[r²SCAN+rVV10] one N2 molecule on free-standing monolayer h-BN with a divacancy, chemisorbed (remark: bonds of the sheet break open; one such state, which may not be the lowest): N-N bond length in the molecule = 1.477 Å, largest displacement of an atom of the sheet = 0.32 Å, net spin moment = 0.00 μB